Simulation summary

When orthorhombic AsC2Sc4 (Cmcm, #63) is calculated with DFT-r2SCAN, the elongation ratio of the Wulff shape is 1.22, the flatness of the equilibrium crystal shape is 1.02, the Wulff area fraction of the main facet family is 57 %, the average surface energy γ_avg of the Wulff particle is 1.29 J m-2, the 5 nm particle formation energy is -0.767 eV per atom and the sphericity of the equilibrium crystal shape is 0.88.
We ran DFT-r2SCAN on tetragonal Pd4Se (P-42_1c, #114) and found that its elongation ratio of the Wulff shape is 1, its flatness of the equilibrium crystal shape is 1.057, its Wulff area fraction of the main facet family is 22 %, its average surface energy γ_avg of the Wulff particle is 1.16 J m-2, its 5 nm particle formation energy is -0.033 eV per atom and its sphericity of the equilibrium crystal shape is 0.98.